First-principles data

| crystal | space group | case | functional | ΔE_H* (anion site) [eV] |
|---|---|---|---|---|
| Mo2O3(11-20) | R-3c | on: anion | r2SCAN+U | -0.56 |